Simulation summary

Ca2Tc6Zn7 (P31m) by r2SCAN → formation energy per atom -0.08 eV/atom
Pd3P4S2 (No. 14) by HSE06+D3 → formation energy per atom -0.56 eV/atom
ScRuNOF6 (No. 8) by optB86b-vdW → formation energy per atom -2.42 eV/atom
NiNb2O6 (No. 60) by r2SCAN+U → formation energy per atom -2.65 eV/atom
GeSiAsP (No. 160) by r2SCAN+rVV10 → formation energy per atom -0.05 eV/atom
NaCa2C6S2 (No. 160) by r2SCAN → formation energy per atom -0.87 eV/atom
AlO(OH) (No. 160) by PBEsol → formation energy per atom -2.38 eV/atom; vs observed: AlO(OH) (boehmite, Cmcm): formation enthalpy -987.4 kJ/mol (298 K)
Ge4Mo3N9 (P-6m2) by r2SCAN → formation energy per atom -0.35 eV/atom
Pd2OCl2 (No. 141) by r2SCAN → formation energy per atom -0.61 eV/atom
Po2Te (P-3m1) by optB86b-vdW → formation energy per atom 0.00 eV/atom
CsTlTi4V6O24 (P21) by r2SCAN+U → formation energy per atom -2.63 eV/atom
Au5CdSi (No. 8) by r2SCAN → formation energy per atom -0.03 eV/atom
LaTiN2 (No. 129) by r2SCAN+rVV10 → formation energy per atom -1.75 eV/atom
DySb3Se4S2 (No. 11) by r2SCAN+rVV10 → formation energy per atom -0.78 eV/atom
Lu2CuO4 (No. 139) by r2SCAN+U → formation energy per atom -2.97 eV/atom
Be3Sc2Th3O12 (No. 230) by r2SCAN → formation energy per atom -3.58 eV/atom
Cu4Co3AlO8 (No. 10) by r2SCAN+U → formation energy per atom -1.39 eV/atom
HfTeS (P-3m1) by r2SCAN → formation energy per atom -1.36 eV/atom
Nb2CH (No. 166) by r2SCAN → formation energy per atom -0.53 eV/atom
PbCdF6 (No. 148) by r2SCAN → formation energy per atom -2.24 eV/atom
Ti4V3SbO18 (No. 1) by r2SCAN → formation energy per atom -2.70 eV/atom
Sn(O2)2 (No. 141) by r2SCAN+rVV10 → formation energy per atom -0.32 eV/atom
GeAs (No. 160) by r2SCAN → formation energy per atom -0.04 eV/atom
Dy2MgPd2 (No. 127) by r2SCAN → formation energy per atom -0.81 eV/atom